DFT results

Task: estimate the ωB97M-V//ωB97X-D3(BJ) result for gaseous IrOI2 (name: diiodooxoiridium).
Answer: I 5p contribution to the orbital from which the electron is removed in vertical ionisation 64 %, Ir 5d contribution to the orbital from which the electron is removed in vertical ionisation 35 % and r_rms (ionized orbital, vertical ionization) 2.3 angstrom

Q: What does ωB97M-V//ωB97X-D3(BJ) give for gaseous CClBrI2 (name: bromochlorodiiodomethane)?
A: The I 5p contribution to the orbital from which the electron is removed in vertical ionisation is 96 % and the r_rms (ionized orbital, vertical ionization) is 2.3 angstrom.

Task: estimate the ωB97M-V//ωB97X-D3(BJ) result for gaseous GeFI2 (name: fluorodiiodogermyl radical).
Answer: I 5p contribution to the orbital from which the electron is removed in vertical ionisation 48 %, Ge 4p contribution to the orbital from which the electron is removed in vertical ionisation 23 %, Ge 4s contribution to the orbital from which the electron is removed in vertical ionisation 20 %, F 2p contribution to the orbital from which the electron is removed in vertical ionisation 6 % and r_rms (ionized orbital, vertical ionization) 2.3 angstrom

Task: estimate the ωB97M-V//ωB97X-D3(BJ) result for gaseous GaBr2I (name: dibromoiodogallium).
Answer: I 5p contribution to the orbital from which the electron is removed in vertical ionisation 90 %, Br 4p contribution to the orbital from which the electron is removed in vertical ionisation 8 % and r_rms (ionized orbital, vertical ionization) 1.8 angstrom

Task: estimate the ωB97M-V//ωB97X-D3(BJ) result for gaseous [GaI3]2 (name: gallium triiodide dimer).
Answer: I 5p contribution to the orbital from which the electron is removed in vertical ionisation 98 % and r_rms (ionized orbital, vertical ionization) 2.9 angstrom

Task: estimate the ωB97M-V//ωB97X-D3(BJ) result for gaseous CF3I (name: trifluoroiodomethane).
Answer: I 5p contribution to the orbital from which the electron is removed in vertical ionisation 96 % and r_rms (ionized orbital, vertical ionization) 1.5 angstrom

Task: estimate the ωB97M-V//ωB97X-D3(BJ) result for gaseous InFI2 (name: fluorodiiodoindium).
Answer: I 5p contribution to the orbital from which the electron is removed in vertical ionisation 98 % and r_rms (ionized orbital, vertical ionization) 1.9 angstrom

Task: estimate the ωB97M-V//ωB97X-D3(BJ) result for gaseous TaCl4I (name: tetrachloroiodotantalum).
Answer: I 5p contribution to the orbital from which the electron is removed in vertical ionisation 82 %, Cl 3p contribution to the orbital from which the electron is removed in vertical ionisation 17 % and r_rms (ionized orbital, vertical ionization) 1.9 angstrom

Q: What does ωB97M-V//ωB97X-D3(BJ) give for gaseous SiHI (name: iodosilylene)?
A: The I 5p contribution to the orbital from which the electron is removed in vertical ionisation is 45 %, the Si 3p contribution to the orbital from which the electron is removed in vertical ionisation is 27 %, the Si 3s contribution to the orbital from which the electron is removed in vertical ionisation is 16 %, the H 1s contribution to the orbital from which the electron is removed in vertical ionisation is 10 % and the r_rms (ionized orbital, vertical ionization) is 2.0 angstrom.

Q: What does ωB97M-V//ωB97X-D3(BJ) give for gaseous MgClI (name: chloroiodomagnesium)?
A: The I 5p contribution to the orbital from which the electron is removed in vertical ionisation is 98 % and the r_rms (ionized orbital, vertical ionization) is 1.5 angstrom.

Task: estimate the ωB97M-V//ωB97X-D3(BJ) result for gaseous CrO2I2 (name: diiododioxochromium) (remark: spin-contaminated).
Answer: I 5p contribution to the orbital from which the electron is removed in vertical ionisation 97 % and r_rms (ionized orbital, vertical ionization) 2.5 angstrom

Q: What does ωB97M-V//ωB97X-D3(BJ) give for gaseous tBuI (name: tert-butyl iodide)?
A: The I 5p contribution to the orbital from which the electron is removed in vertical ionisation is 96 % and the r_rms (ionized orbital, vertical ionization) is 1.6 angstrom.

Q: What does ωB97M-V//ωB97X-D3(BJ) give for gaseous ReI5 (name: rhenium pentaiodide) (remark: spin-contaminated)?
A: The I 5p contribution to the orbital from which the electron is removed in vertical ionisation is 86 %, the Re 5d contribution to the orbital from which the electron is removed in vertical ionisation is 13 % and the r_rms (ionized orbital, vertical ionization) is 2.1 angstrom.

Task: estimate the ωB97M-V//ωB97X-D3(BJ) result for gaseous HfI4 (name: hafnium tetraiodide).
Answer: I 5p contribution to the orbital from which the electron is removed in vertical ionisation 100 % and r_rms (ionized orbital, vertical ionization) 2.9 angstrom

Task: estimate the ωB97M-V//ωB97X-D3(BJ) result for gaseous WI6 (name: tungsten hexaiodide).
Answer: I 5p contribution to the orbital from which the electron is removed in vertical ionisation 100 % and r_rms (ionized orbital, vertical ionization) 2.6 angstrom

Q: What does ωB97M-V//ωB97X-D3(BJ) give for gaseous IF3 (name: iodine trifluoride)?
A: The I 5p contribution to the orbital from which the electron is removed in vertical ionisation is 70 %, the F 2p contribution to the orbital from which the electron is removed in vertical ionisation is 29 % and the r_rms (ionized orbital, vertical ionization) is 1.6 angstrom.

Q: What does ωB97M-V//ωB97X-D3(BJ) give for gaseous CH3I (name: iodomethane)?
A: The I 5p contribution to the orbital from which the electron is removed in vertical ionisation is 96 % and the r_rms (ionized orbital, vertical ionization) is 1.5 angstrom.

Task: estimate the ωB97M-V//ωB97X-D3(BJ) result for gaseous SrI2 (name: strontium diiodide).
Answer: I 5p contribution to the orbital from which the electron is removed in vertical ionisation 98 % and r_rms (ionized orbital, vertical ionization) 2.3 angstrom

Task: estimate the ωB97M-V//ωB97X-D3(BJ) result for gaseous CHFI2 (name: fluorodiiodomethane).
Answer: I 5p contribution to the orbital from which the electron is removed in vertical ionisation 99 % and r_rms (ionized orbital, vertical ionization) 2.3 angstrom

Task: estimate the ωB97M-V//ωB97X-D3(BJ) result for gaseous CF2I2 (name: difluorodiiodomethane).
Answer: I 5p contribution to the orbital from which the electron is removed in vertical ionisation 100 % and r_rms (ionized orbital, vertical ionization) 2.3 angstrom

Q: What does ωB97M-V//ωB97X-D3(BJ) give for gaseous CF3CH2I (name: 1,1,1-trifluoro-2-iodoethane)?
A: The I 5p contribution to the orbital from which the electron is removed in vertical ionisation is 97 % and the r_rms (ionized orbital, vertical ionization) is 1.5 angstrom.

Task: estimate the ωB97M-V//ωB97X-D3(BJ) result for gaseous YI2(OH) (name: hydroxodiiodoyttrium).
Answer: I 5p contribution to the orbital from which the electron is removed in vertical ionisation 96 % and r_rms (ionized orbital, vertical ionization) 2.8 angstrom

Task: estimate the ωB97M-V//ωB97X-D3(BJ) result for gaseous ZnHI (name: hydridoiodozinc).
Answer: I 5p contribution to the orbital from which the electron is removed in vertical ionisation 98 % and r_rms (ionized orbital, vertical ionization) 1.5 angstrom

Q: What does ωB97M-V//ωB97X-D3(BJ) give for gaseous GeH3I (name: iodogermane)?
A: The I 5p contribution to the orbital from which the electron is removed in vertical ionisation is 94 %, the H 1s contribution to the orbital from which the electron is removed in vertical ionisation is 6 % and the r_rms (ionized orbital, vertical ionization) is 1.6 angstrom.

Q: What does ωB97M-V//ωB97X-D3(BJ) give for gaseous SnHI3 (name: hydridotriiodotin)?
A: The I 5p contribution to the orbital from which the electron is removed in vertical ionisation is 99 % and the r_rms (ionized orbital, vertical ionization) is 2.2 angstrom.

Q: What does ωB97M-V//ωB97X-D3(BJ) give for gaseous SiI2 (name: diiodosilylene)?
A: The I 5p contribution to the orbital from which the electron is removed in vertical ionisation is 55 %, the Si 3p contribution to the orbital from which the electron is removed in vertical ionisation is 22 %, the Si 3s contribution to the orbital from which the electron is removed in vertical ionisation is 21 % and the r_rms (ionized orbital, vertical ionization) is 2.3 angstrom.

Task: estimate the ωB97M-V//ωB97X-D3(BJ) result for gaseous MgI2 (name: magnesium diiodide).
Answer: I 5p contribution to the orbital from which the electron is removed in vertical ionisation 99 % and r_rms (ionized orbital, vertical ionization) 2.1 angstrom

Task: estimate the ωB97M-V//ωB97X-D3(BJ) result for gaseous GeBr2I2 (name: dibromodiiodogermane).
Answer: I 5p contribution to the orbital from which the electron is removed in vertical ionisation 98 % and r_rms (ionized orbital, vertical ionization) 2.4 angstrom

Q: What does ωB97M-V//ωB97X-D3(BJ) give for gaseous NI3 (name: nitrogen triiodide)?
A: The I 5p contribution to the orbital from which the electron is removed in vertical ionisation is 58 %, the N 2p contribution to the orbital from which the electron is removed in vertical ionisation is 36 %, the N 2s contribution to the orbital from which the electron is removed in vertical ionisation is 5 % and the r_rms (ionized orbital, vertical ionization) is 2.1 angstrom.

Task: estimate the ωB97M-V//ωB97X-D3(BJ) result for gaseous FeI(CO) (name: carbonyliodoiron).
Answer: I 5p contribution to the orbital from which the electron is removed in vertical ionisation 44 %, Fe 3d contribution to the orbital from which the electron is removed in vertical ionisation 43 %, C 2p contribution to the orbital from which the electron is removed in vertical ionisation 7 %, O 2p contribution to the orbital from which the electron is removed in vertical ionisation 5 % and r_rms (ionized orbital, vertical ionization) 2.0 angstrom

Task: estimate the ωB97M-V//ωB97X-D3(BJ) result for gaseous SnH2I2 (name: dihydridodiiodotin).
Answer: I 5p contribution to the orbital from which the electron is removed in vertical ionisation 99 % and r_rms (ionized orbital, vertical ionization) 2.6 angstrom

Q: What does ωB97M-V//ωB97X-D3(BJ) give for gaseous InCl2I (name: dichloroiodoindium)?
A: The I 5p contribution to the orbital from which the electron is removed in vertical ionisation is 94 % and the r_rms (ionized orbital, vertical ionization) is 1.6 angstrom.